We ran HSE06 on the Be–vacancy pair (Be<sub>C</sub>–Va<sub>C</sub>) in cubic diamond (C) (charge -2, spin 1, about C3v symmetry, nucleus: C with 3 C at 1.51 to 1.52 Å, with the most spin, mean of 3 alike) and found that its carbon-13 contact hyperfine coupling is 131 MHz, its ¹³C anisotropic hyperfine parameter b (A∥ = a + 2b) is 26.2 MHz, its spin density integrated over the atom's Voronoi cell is 0.488 electrons, its integrated s spin density inside the atomic PAW sphere is 0.044 electrons and its integrated p spin density inside the atomic PAW sphere is 0.289 electrons. We ran HSE06 on the C–Zr complex (C<sub>N</sub>–Zr<sub>Al</sub>) in wurtzite AlN (charge -1, spin 1/2, about Cs symmetry, nucleus: C with 3 Al at 1.89 to 1.91 Å and 1 Zr at 2.14 Å, part of the defect, 2.14 Å from the atom with the most spin) (remark: rough, as it's sensitive to the k-mesh) and found that its carbon-13 contact hyperfine coupling is -8.00 MHz and its ¹³C anisotropic hyperfine parameter b (A∥ = a + 2b) is 1.63 MHz. When the Cl–N complex (Cl<sub>C</sub>–N<sub>C</sub>) in 4H-SiC (space group #186) (4H polytype, charge +1, spin 1/2, on the hexagonal site of C and the hexagonal site of C, about C1 symmetry, nucleus: C with 4 Si at 1.83 to 1.90 Å, 1.83 Å from the atom with the most spin) is calculated with DD-PBE0 on HSE06 geometries, the carbon-13 contact hyperfine coupling is 25.9 MHz, the ¹³C anisotropic hyperfine parameter b (A∥ = a + 2b) is 2.08 MHz and the spin density integrated over the atom's Voronoi cell is 0.029 electrons. We ran r2SCAN on HSE06 geometries on the C–Mg complex (C<sub>O</sub>–Mg<sub>Ga</sub>) in β-Ga<sub>2</sub>O<sub>3</sub> (charge 0, spin 1/2, on the O site with 3 Ga at a mean 1.91 Å and the Ga site with 6 O at a mean 2.00 Å, about C1 symmetry, nucleus: C with 1 O at 1.42 Å and 2 Ga at 1.93 to 2.02 Å, part of the defect and with the most spin) (remark: in a test radical the isotropic part was over 25% off the all-electron value) and found that its carbon-13 contact hyperfine coupling is 164 MHz and its ¹³C anisotropic hyperfine parameter b (A∥ = a + 2b) is 69.0 MHz. When the C–vacancy pair (C<sub>Ge</sub>–Va<sub>Ge</sub>) in α-Ge (at the measured lattice, charge -1, spin 1/2, about Cs symmetry, nucleus: C with 3 Ge at 1.99 to 2.00 Å, part of the defect and with the most spin) is calculated with PBEsol on HSE06 geometries (remark: sensitive to the k-mesh), the carbon-13 contact hyperfine coupling is 43.4 MHz, the ¹³C anisotropic hyperfine parameter b (A∥ = a + 2b) is 29.2 MHz and the spin density integrated over the atom's Voronoi cell is 0.343 electrons. We ran PBEsol on HSE06 geometries on the C–Sr complex (C<sub>O</sub>–Sr<sub>Zr</sub>) in monoclinic ZrO<sub>2</sub> (space group #14) (charge -1, spin 1/2, on the O site with 3 Zr at a mean 2.09 Å, about C1 symmetry, nucleus: C with 1 O at 1.44 Å and 2 Zr at 2.16 to 2.27 Å, part of the defect and with the most spin) and found that its carbon-13 contact hyperfine coupling is 52.7 MHz, its ¹³C anisotropic hyperfine parameter b (A∥ = a + 2b) is 54.8 MHz and its spin density integrated over the atom's Voronoi cell is 0.629 electrons. When the C–Mg complex (C<sub>N</sub>–Mg<sub>B</sub>) in h-BN (at the measured lattice, charge +1, spin 1/2, about Cs symmetry, nucleus: C with 2 B at 1.49 Å and 1 Mg at 2.10 Å, part of the defect, 2.69 Å from the atom with the most spin) is calculated with DD-PBE0 on HSE06 geometries, the carbon-13 contact hyperfine coupling is 27.9 MHz, the ¹³C anisotropic hyperfine parameter b (A∥ = a + 2b) is -35.9 MHz and the spin density integrated over the atom's Voronoi cell is -0.107 electrons. We ran HSE06 on C on O's site next to Zr on Hf's site in HfO2 (space group Pca21) (charge +1, spin 1/2, on the O site with 4 Hf at a mean 2.18 Å, about C1 symmetry, nucleus: C with 1 O at 1.43 Å, 3 Hf at 2.22 to 2.52 Å and 1 Zr at 2.25 Å, part of the defect and with the most spin) (remark: the electron may be partly the host's own) and found that its carbon-13 contact hyperfine coupling is 55.1 MHz, its ¹³C anisotropic hyperfine parameter b (A∥ = a + 2b) is 62.9 MHz, its spin density integrated over the atom's Voronoi cell is 0.646 electrons, its integrated s spin density inside the atomic PAW sphere is 0.019 electrons and its integrated p spin density inside the atomic PAW sphere is 0.338 electrons.